DFT results

Task: estimate the r²SCAN+rVV10 result for a shorted capacitor of tetragonal (P4mm) PbTiO3 (001) between Pt(001) electrodes (17 cation planes thick, ending in TiO2, fcc Pt strained to fit the film, abrupt single-domain model, with Hf in place of all the outermost cations at its top interface, polarized toward the top interface, at the interface that the polarization points away from) (remark: not checked against measurements).
Answer: distance from the film's outermost cations to the electrode's first plane 2.38 Å, buckling of the electrode's first plane 0.00 Å, Bader charge of the nearer half of the electrode 1.83 e/nm², mean Bader charge of the film's outermost O -1.08 e and greatest height of the film's O beyond its outermost cations 0.33 Å

Q: What does r²SCAN+rVV10 give for a shorted metal-ferroelectric-metal structure of Pca2_1 Hf0.5Zr0.5O2(001) with Mo(110) as top and bottom electrodes (8 cation planes thick, ordered alloy, bcc Mo strained to fit the film, abrupt single-domain model, polarization counted from cubic fluorite, with 1/2 N added for each outermost cation at its top interface, polarized toward the top interface, at the interface that the polarization points away from) (remark: not checked against measurements)?
A: The distance from the film's outermost cations to the electrode's first plane is 2.79 Å, the buckling of the electrode's first plane is 0.28 Å, the Bader charge of the nearer half of the electrode is 3.09 e/nm², the mean Bader charge of the film's outermost O is -1.24 e and the greatest height of the film's O beyond its outermost cations is 1.48 Å.

Q: What does r²SCAN+rVV10 give for a shorted capacitor of polar (Pca21) Hf0.5Zr0.5O2 (111) between Ru(0001) electrodes (6 cation planes thick, ordered alloy, hcp Ru strained to fit the film, abrupt single-domain model, polarization counted from cubic fluorite, with 1/2 H added for each outermost cation at its top interface, polarized toward the top interface, at the interface that the polarization points toward) (remark: not checked against measurements)?
A: The distance from the film's outermost cations to the electrode's first plane is 2.91 Å, the buckling of the electrode's first plane is 0.13 Å, the Bader charge of the nearer half of the electrode is 0.66 e/nm², the mean Bader charge of the film's outermost H is -0.40 e, the mean Bader charge of the film's outermost O is -1.27 e and the greatest height of the film's H beyond its outermost cations is 1.35 Å.

Task: estimate the r²SCAN+rVV10 result for a short-circuited TiN(001)/wurtzite Al0.67Sc0.33N(0001)/TiN(001) capacitor (abrupt single-domain model, film of 8 cation layers, zigzag-chain ordering of the minority cation, NaCl-type TiN coherently strained to the film, at the interface where P points from the film into the electrode) (remark: not checked against measurements; the electrode is strained by up to 5.6%).
Answer: distance from the film's outermost cations to the electrode's first plane 2.31 Å, buckling of the electrode's first plane 0.44 Å, Bader charge of the nearer half of the electrode -3.42 e/nm², mean Bader charge of the film's outermost N -2.23 e and greatest height of the film's N beyond its outermost cations -0.37 Å

Q: What does r²SCAN+rVV10 give for a shorted capacitor of polar (Pca21) Hf0.5Zr0.5O2 (111) between Mo-ended MoN(0001) electrodes (6 cation planes thick, ordered alloy, NiAs-type MoN strained to fit the film, abrupt single-domain model, polarization counted from cubic fluorite, at the interface that the polarization points away from) (remark: not checked against measurements; the electrode is strained by up to 5.4%)?
A: The distance from the film's outermost cations to the electrode's first plane is 2.84 Å, the buckling of the electrode's first plane is 0.23 Å, the Bader charge of the nearer half of the electrode is 2.14 e/nm², the mean Bader charge of the film's outermost O is -1.28 e and the greatest height of the film's O beyond its outermost cations is 1.18 Å.

Task: estimate the r²SCAN+rVV10 result for a CoAl(001)/BaTiO3(001)/CoAl(001) capacitor (P4mm film, Co-terminated electrodes) under short-circuit boundary conditions (16 cation planes thick, ending in TiO2 below and BaO above, CsCl-type CoAl strained to fit the film, abrupt single-domain model, polarized away from the top interface, at the interface that the polarization points away from) (remark: not checked against measurements).
Answer: distance from the film's outermost cations to the electrode's first plane 2.32 Å, buckling of the electrode's first plane 0.28 Å, Bader charge of the nearer half of the electrode 0.62 e/nm², mean Bader charge of the film's outermost O -1.27 e and greatest height of the film's O beyond its outermost cations 0.26 Å

Task: estimate the r²SCAN+rVV10 result for a ferroelectric o-phase (Pca21) Hf0.5Zr0.5O2 (001) layer between two grounded Zr-terminated ZrB2 (0001) contacts (8 cation planes thick, ordered alloy, AlB2-type ZrB2 strained to fit the film, abrupt single-domain model, polarization counted from cubic fluorite, at the interface that the polarization points toward) (remark: not checked against measurements; the film became distorted at an interface; the film reconstructed here).
Answer: distance from the film's outermost cations to the electrode's first plane 2.84 Å, buckling of the electrode's first plane 0.15 Å, Bader charge of the nearer half of the electrode 5.62 e/nm², mean Bader charge of the film's outermost O -1.40 e and greatest height of the film's O beyond its outermost cations 1.57 Å

Task: estimate the r²SCAN+rVV10 result for a polar Pca2_1 Hf0.5Zr0.5O2(001) slab between two NbN(110) electrodes held at the same potential (8 cation planes thick, ordered alloy, rock-salt NbN strained to fit the film, abrupt single-domain model, polarization counted from cubic fluorite, at the interface that the polarization points away from) (remark: not checked against measurements; the film reconstructed here).
Answer: distance from the film's outermost cations to the electrode's first plane 2.47 Å, buckling of the electrode's first plane 0.55 Å, Bader charge of the nearer half of the electrode 1.73 e/nm², mean Bader charge of the film's outermost O -1.33 e and greatest height of the film's O beyond its outermost cations 1.27 Å

Task: estimate the r²SCAN+rVV10 result for a shorted capacitor of tetragonal (P4mm) BaTiO3 (001) between TiN(001) electrodes (17 cation planes thick, ending in TiO2, rock-salt TiN strained to fit the film, abrupt single-domain model, at the interface that the polarization points toward) (remark: not checked against measurements; the electrode is strained by up to 6.1%).
Answer: distance from the film's outermost cations to the electrode's first plane 2.10 Å, buckling of the electrode's first plane 0.22 Å, Bader charge of the nearer half of the electrode 2.35 e/nm², mean Bader charge of the film's outermost O -1.30 e and greatest height of the film's O beyond its outermost cations 0.01 Å

Task: estimate the r²SCAN+rVV10 result for a shorted BaTiO3-based FeCAP (P4mm phase, (001) orientation) with Pt(001) electrodes (13 cation planes thick, ending in BaO, fcc Pt strained to fit the film, abrupt single-domain model, at the interface that the polarization points toward) (remark: not checked against measurements).
Answer: distance from the film's outermost cations to the electrode's first plane 3.13 Å, buckling of the electrode's first plane 0.03 Å, Bader charge of the nearer half of the electrode -1.81 e/nm², mean Bader charge of the film's outermost O -1.22 e and greatest height of the film's O beyond its outermost cations -0.19 Å

Q: What does r²SCAN+rVV10 give for a shorted SrRuO3(001)/BaTiO3(001)/SrRuO3(001) MFM stack (tetragonal P4mm ferroelectric, RuO2 electrode termination) (17 cation planes thick, ending in BaO, cubic perovskite SrRuO3 strained to fit the film, abrupt single-domain model, with La in place of all the outermost cations at its top interface, polarized away from the top interface, at the interface that the polarization points away from) (remark: not checked against measurements)?
A: The distance from the film's outermost cations to the electrode's first plane is 1.77 Å, the buckling of the electrode's first plane is 0.20 Å, the Bader charge of the nearer half of the electrode is -3.67 e/nm², the mean Bader charge of the film's outermost O is -1.21 e and the greatest height of the film's O beyond its outermost cations is -0.09 Å.

Task: estimate the r²SCAN+rVV10 result for a shorted capacitor of wurtzite Al0.67Sc0.33N (0001) between Al(111) electrodes (8 cation planes thick, ordered alloy with zigzag chains of the rarer cation, fcc Al strained to fit the film, abrupt single-domain model, with 1/3 N added for each outermost cation at its top interface, polarized away from the top interface, at the interface that the polarization points toward) (remark: not checked against measurements; an electrode reconstructed).
Answer: distance from the film's outermost cations to the electrode's first plane 2.69 Å, buckling of the electrode's first plane 0.14 Å, Bader charge of the nearer half of the electrode -2.73 e/nm², mean Bader charge of the film's outermost N -2.24 e and greatest height of the film's N beyond its outermost cations -0.52 Å

Task: estimate the r²SCAN+rVV10 result for a metal-ferroelectric-metal stack of (111)-oriented Pca2_1 Hf0.5Zr0.5O2 and Pt(111) electrodes at zero bias (6 cation planes thick, ordered alloy, fcc Pt strained to fit the film, abrupt single-domain model, polarization counted from cubic fluorite, at the interface that the polarization points toward) (remark: not checked against measurements; an electrode reconstructed).
Answer: distance from the film's outermost cations to the electrode's first plane 2.77 Å, buckling of the electrode's first plane 0.31 Å, Bader charge of the nearer half of the electrode -1.69 e/nm², mean Bader charge of the film's outermost O -1.23 e and greatest height of the film's O beyond its outermost cations 0.82 Å